* bilayer of HfSSe (S-Hf-Se from the bottom) on GaSe midway between AbbA BaC and AbbA CbA stacking, sites lettered from the bottom, anions in capitals, strained to a common lattice: LDA (remark: not checked against measurements) relative stacking energy (AbbA BaC set to zero) 4.64 meV per unit cell, distance from the top atomic plane of the lower layer to the bottom atomic plane of the upper layer 3.099 Å, potential step (top vacuum minus bottom vacuum) -125.3 mV
* antiparallel two-layer stack with the lower GaSe layer on AbbA sites and the upper MgBr2 layer on CbA sites, sites lettered from the bottom, anions in capitals, strained to a common lattice: LDA (remark: not checked against measurements) relative stacking energy (AbbA BaC set to zero) -0.16 meV per unit cell, distance from the top atomic plane of the lower layer to the bottom atomic plane of the upper layer 3.139 Å, potential step (top vacuum minus bottom vacuum) 147.4 mV, rigid-layer shear (C) mode frequency 14.4 cm-1, layer-breathing mode (LBM) frequency for rigid layers 27.6 cm-1
* an antiparallel bilayer of CdI2-type ZnCl2 on GaS with its upper layer shifted 5/6 of the cell's long diagonal from AbbA AcB stacking, sites lettered from the bottom, anions in capitals, strained to a common lattice, AbbA BaC is at 1/3: r2SCAN+rVV10 (remark: not checked against measurements) relative stacking energy (AbbA BaC set to zero) 34.40 meV per unit cell, distance from the top atomic plane of the lower layer to the bottom atomic plane of the upper layer 3.484 Å, potential step (top vacuum minus bottom vacuum) 45.5 mV